{"formula": "orthorhombic K2Au2Se3S", "sg": "Amm2", "xc": "PET-OMat-S (machine-learned potential)", "formation energy [eV/atom]": -0.6}
{"formula": "tetragonal ZrGa2Si", "sg": "P4/mmm", "xc": "PET-MAD-S 1.6 (machine-learned potential)", "formation energy [eV/atom]": -0.4}
{"formula": "LiAu5Al", "sg": "P4/mmm", "xc": "HSE06", "remark": "doubtful: it includes the strain energy of another functional's geometry", "formation energy [eV/atom]": -0.3}
{"formula": "orthorhombic Sr3Ga4", "sg": "Immm", "xc": "HSE06", "formation energy [eV/atom]": -0.5}
{"formula": "rhombohedral ordered Rb0.8K0.2H", "sg": "R-3m", "xc": "r2SCAN+SOC", "formation energy [eV/atom]": -0.3}
{"formula": "tetragonal TiNbCo6", "sg": "P4/mmm", "xc": "PBEsol", "formation energy [eV/atom]": -0.2}
{"formula": "tetragonal K2CaCdSb2", "sg": "P-4m2", "xc": "LDA", "formation energy [eV/atom]": -0.7}
{"formula": "tetragonal CsKRb2Mg4Sb4", "sg": "I4mm", "xc": "r2SCAN+D3(BJ)", "formation energy [eV/atom]": -0.7}
{"formula": "tetragonal Cs2VF4", "sg": "I4/mmm", "xc": "HSE06", "formation energy [eV/atom]": -3.0}
{"formula": "rhombohedral MgSnSe2", "sg": "R-3m", "xc": "PBEsol", "formation energy [eV/atom]": -0.8}
{"formula": "tetragonal Ge2C", "sg": "I-4m2", "xc": "MACE-MPA-0 (machine-learned potential)", "formation energy [eV/atom]": 0.4}
{"formula": "tetragonal SrAgO2", "sg": "P4/mmm", "xc": "HSE06", "formation energy [eV/atom]": -1.4}
{"formula": "Cs2RbMg3H9", "sg": "R-3m", "xc": "PBEsol", "formation energy [eV/atom]": -0.3}
{"formula": "monoclinic NaLiCd3O4", "sg": "Cm", "xc": "PBEsol", "formation energy [eV/atom]": -1.2}
{"formula": "monoclinic Cd2SnHgS2Te2", "sg": "Cm", "xc": "PET-OMat-S (machine-learned potential)", "formation energy [eV/atom]": -0.3}
{"formula": "hexagonal WMo5C6", "sg": "P-6m2", "xc": "OFR2", "formation energy [eV/atom]": -0.3}